DFT results

* tmm adsorbed on Ru(10-11), tmm: trimethylenemethane: rev-vdW-DF2 d(C_ads–Ru_surf), shortest 2.15 angstrom, longest C-C bond length in the adsorbate 1.47 angstrom